PET-MAD-S 1.6 (machine-learned potential) gives 2H-SiC (wurtzite-type initial configuration) a relative energy vs. the R3m polymorph of 8.51 meV/atom.